Compound	Symmetry	Method	Remark	Mn2Al–Re2Al mixing energy (I4/mmm endmembers as reference) [meV per atom]
MnReAl	I4mm, #107	MACE-MPA-0 (machine-learned potential)	-	7.25
Mn3ReAl2	Amm2, #38	LDA	doubtful: it includes the strain energy of another functional's geometry	23.16